monoclinic AcHO₂ (100) in P2₁/m, no. 11, 13.0 Å film by HSEsol → calculated band-gap energy 4.22 eV
trigonal Ba₃Hf₂MoO₉ in P3̄m1, no. 164 by HSE06 → largest atomic spin magnetic moment 1.606 μ_B
Ta2Ru5Al3 in P-1, neutral Ru vacancy (site 2 of 3), 30-atom cell, from the pure elements by PBEsol → formation energy E_f 2.59 eV
BaSrZnAl in R3m, (11-20) surface, 8.9 Å film by r2SCAN+SOC → density of states within about 0.2 eV of the Fermi energy 1.095 states/eV per atom
cubic zirconium vanadate in Pa3̄, no. 205, point defect Ru_V, 1 in 8 by r²SCAN → net spin magnetic moment per cell 1 μ_B, largest atomic spin magnetic moment 0.470 μ_B
orthorhombic SiSn (010) in Pnnm, no. 58, 12.7 Å film, hydrogen-capped by mBEEF → electron affinity 3.67 eV
rhombohedral Cd₆S₄SeTe in R3, no. 146 by r²SCAN → lattice constant a 7.390 Å, unit-cell edge length c 20.87 Å
hexagonal GeSi₂Ta₃V₃ in P6̄, no. 174 by PBEsol → bulk modulus K 207 GPa
trigonal AuBi₂Cu₃Sn₂ (112̄0) in P3m1, no. 156, 10.7 Å film by HSE06 → calculated band-gap energy 0.00 eV
tetragonal rubidium calcium chloride (RbCaCl₃) in P4/mbm, no. 127, (101) face, 8.7 Å film by TASK → IP 7.55 eV
ZrSn2S5Se in Cm, sheet, 1 layer by LDA → me* 0.60 m_e
hexagonal Pd₆Si₄Sr in P6̄m2, no. 187, point defect Si_Pd (q = 0) (11-fold site), 33-atom cell, from the pure elements by MACE-MPA-0 (machine-learned potential) → formation energy E_f 2.32 eV
VW2Si6 in C222, (001) surface, 19.3 Å film by r2SCAN+SOC → WF 4.29 eV
tetragonal Ga₄IrLa₂Pt₃ in P4̄m2, no. 115, point defect Vac_La (q = 0), 30-atom cell by HSE06 → density of states within about 0.4 eV of the Fermi energy 0.445 states/eV per atom
triclinic Co₅Fe₄HfZr₂ in P1, no. 1 by PET-OMat-S (machine-learned potential) → V/N 13.5 A^3/atom
CaBi2O6 in P-31m, (11-20) surface, 8.3 Å film by PBEsol → IP 7.15 eV